When CuPS in Pbcn is calculated with r2SCAN meta-GGA, the density is 4.05 g/cm³, the energy above competing phases is 4 meV/atom and the cohesive energy is 3.71 eV/atom. We ran r²SCANh on CaSbO2I in P2_1/m and found that its volume is 22.1 Å³/atom. When the (211) VPt8 surface in I4/mmm is calculated with r2SCAN meta-GGA, the surface energy is 2.10 J/m2. We ran diffusion Monte Carlo on cohesion (with LDA's fixed nodes, against r²SCAN) on As2TeSe2 in C2/m and found that its correction by diffusion Monte Carlo to the cohesive energy is -0.06 eV per atom. We ran r2SCAN meta-GGA on Ti3MnB4 in Pmmm and found that its formation energy is -0.87 eV/atom. We ran HSE06 hybrid DFT on LiTaO2 in P6_3/mmc and found that its theoretical least direct gap is 2.71 eV. When Ti3TaGe2C2 in P3m1 is calculated with r2SCAN meta-GGA, the bulk modulus is 181 GPa. We ran r2SCAN meta-GGA on CsAg3Se2 in C2/m and found that its bulk modulus is 32 GPa. When CdAl4P4Se in I-4 is calculated with r2SCAN meta-GGA, the formation energy is -0.68 eV/atom. We ran r²SCAN+U on SrCoF5 in P2_1/c and found that its volume is 13.1 Å³/atom. When the (201) Hf15SiO32 surface in P-4m2 is calculated with r²SCAN+rVV10, the surface energy is 1.67 J/m2. When Rb2AlH5 in Pnma is calculated with r2SCAN meta-GGA, the formation energy is -0.30 eV/atom. We ran PBEsol with spin-orbit coupling in second variation on Fe2Ni5Al in P4/mmm and found that its orbital moment of the most magnetic atom in PBEsol is 0.044 μB. When YSb3Te6 in P2_1/m is calculated with r2SCAN meta-GGA, the formation energy is -0.49 eV/atom. We ran r2SCAN meta-GGA on TiV7 in R-3m and found that its magnetic moment is 0.00 μB/atom. When Ir2B3 in P6_3/mmc is calculated with r2SCAN meta-GGA, the formation energy is -0.15 eV/atom.